First-principles data

BLYP run on FePd3 in #139, (100) surface plane, 3.8 Å slab finished: electronic density of states near the Fermi level (within about 0.2 eV) = 0.978 states/eV per atom, near-E_F spin polarization = -71.72 %, max. atomic spin moment m_s = 3.376 μB
DFT-PBEsol run on Co2AlSi in #123, (110) surface plane, 11.4 Å slab finished: theoretical VBM–CBM gap = 0.00 eV
PET-OMAD-S (machine-learned potential) run on BiGaSe3 in P21/m, (010) surface, 7.8 Å film (remark: doubtful: the cells may differ in a second way, such as a distortion that only some of them made, so their differences needn't come from the stated change) finished: surface energy = 0.27 J/m2
DFT-PBEsol run on MgPtIn in #107, (100) surface plane, 15.6 Å slab finished: electronic density of states near the Fermi level (within about 0.2 eV) = 0.274 states/eV per atom
DFT-r2SCAN run on Ti3Ru2Pt in P4/mmm, (101) surface, 5.9 Å film finished: surface energy = 2.55 J/m2
DFT-r2SCAN run on Sr2MgRhO6 in #87, (100) surface plane, 8.3 Å slab (remark: not the ground state) finished: electronic density of states near the Fermi level (within about 0.2 eV) = 0.231 states/eV per atom, near-E_F spin polarization = -99.77 %, max. atomic spin moment m_s = 1.099 μB
DFT-HSE06 run on InGa2Al3As6 in #25, neutral interstitial arsenic, supercell of 24 atoms finished: theoretical largest gap near E_F = 0.332 eV, theoretical energy gap between occupied and unoccupied states = 0.000 eV
DFT-r2SCAN run on BaAuAl2Ge in #107, neutral antisite aluminum on the gold sublattice, supercell of 25 atoms finished: electronic density of states near the Fermi level (within about 0.4 eV) = 0.285 states/eV per atom
DFT-HSE06 run on β-MoB2 in R-3m, Al substituting for Mo, 1 in 8 finished: electronic density of states near the Fermi level (within about 0.4 eV) = 0.181 states/eV per atom
DFT-HSE06 run on enargite-type copper(I) tetrathiophosphate finished: theoretical largest gap near E_F = 2.330 eV, theoretical energy gap between occupied and unoccupied states = 2.330 eV
DFT-HSE06 run on Sr2CaMoN4 in #31 finished: theoretical largest gap near E_F = 3.122 eV, theoretical energy gap between occupied and unoccupied states = 3.122 eV
HISS run on SrCaMg2Co2Ga4 in #123 finished: magnetic moment = 0.23 μB/atom
DFT-HSE06 run on Y4Zn3Ga in #166 finished: electronic density of states near the Fermi level (within about 0.4 eV) = 0.598 states/eV per atom
DFT-HSE06 run on K2UO4 (potassium monouranate) in #139, substitutional plutonium impurity at the uranium site, 1 in every 5 substituted (remark: doubtful) finished: theoretical largest gap near E_F = 2.851 eV
rev-vdW-DF2 run on TaRhSi in #62, substitutional niobium impurity at the tantalum site, 1 in every 8 substituted (remark: doubtful: it includes the strain energy of another functional's geometry) finished: substitutional energy = -0.13 eV
DFT-r2SCAN run on Cu2Al3 in #164, substitutional iron impurity at the aluminum site (11-fold site), 1 in every 18 substituted finished: lattice parameter a = 4.111 Å, cell length c = 4.931 Å, ⟨d_NN⟩ (dopant site, 11-fold coordination) = 2.656 Å, change in average atomic volume = -0.661 %
HISS run on ScSeCl in Pmmn, sheet, 1 layer finished: ionization potential = 6.94 eV
DFT-PBEsol run on PtCu2Ag3 in #8 finished: electronic density of states near the Fermi level (within about 0.4 eV) = 0.332 states/eV per atom, PtCu5–PtAg5 mixing energy (C2/m endmembers as reference) = 56.98 meV atom⁻¹
DFT-r2SCAN run on Pb4SnS4Se in #12, neutral lead-site vacancy (next to 6 S), supercell of 30 atoms finished: average displacement of first-nearest-neighbor atoms away from the defect site = 0.163 Å, maximum atomic displacement in the host lattice = 0.274 Å
mBEEF run on GdCr2Si2 in I4/mmm, (100) surface, 5.7 Å film (remark: doubtful) finished: magnetic moment = 2.08 μB/atom
DFT-PBEsol run on Mn2Fe3Co4Ni3 in Cm, neutral Ni-on-Fe antisite (next to 5 Co, 6 Fe and 1 Ni), 36-atom cell (remark: doubtful) finished: average displacement of first-nearest-neighbor atoms away from the defect site = -0.004 Å, maximum atomic displacement in the host lattice = 0.013 Å
DFT-r2SCAN run on W2Cr2CN3 in P-6m2 finished: lattice parameter a = 2.793 Å, cell length c = 10.91 Å
DFT-r2SCAN run on Zr2AuC in #63, (001) surface plane, 7.0 Å slab finished: theoretical VBM–CBM gap = 0.00 eV
DFT-PBEsol run on Y2PdAuAl4 in #38, neutral yttrium-site vacancy (next to 10 Al, 2 Au, 3 Pd and 2 Y), 32-atom supercell, referenced to the pure elements finished: formation energy = 3.27 eV
mBEEF run on NbPd2 in I4/mmm, (100) surface, 10.0 Å film finished: vacuum work function = 4.28 eV
DFT-r2SCAN run on MgYPt4Al2 in #166, (11-20) surface plane, 10.7 Å slab finished: average nearest-neighbor distance ⟨d_NN⟩ = 2.591 Å, slab thickness between the outermost nuclei = 9.342 Å, minimum atomic pair distance r_min = 2.483 Å
DFT-HSE06 run on SrCa2Au3 in #123, (101) surface plane, 3.4 Å slab finished: vacuum work function = 3.05 eV
DFT-HSE06 run on HfNbAu in P4/nmm, (100) surface, 5.1 Å film finished: electronic density of states near the Fermi level (within about 0.2 eV) = 0.571 states/eV per atom
DFT (LDA) run on MgYAgAu in #139 finished: electronic density of states near the Fermi level (within about 0.4 eV) = 0.567 states/eV per atom
DFT-r2SCAN run on NbAlC in #129, (110) surface plane, 4.4 Å slab finished: vacuum work function = 3.67 eV
optB88-vdW run on HfZrCN in #99 finished: electronic density of states near the Fermi level (within about 0.4 eV) = 0.240 states/eV per atom
DFT (LDA) run on ordered Mg0.5Zn0.5Ni2 in #216, substitutional indium impurity at the zinc site, 1 in every 4 substituted finished: electronic density of states near the Fermi level (within about 0.4 eV) = 0.979 states/eV per atom